First-principles data

| Crystal | Symmetry | Functional | E_f [eV atom⁻¹] |
|---|---|---|---|
| V6ZnSn | R-3m, no. 166 | r2SCAN | -0.09 |
| Mg2Ta3Be12C10 | P4/mmm, no. 123 | PBEsol | -0.25 |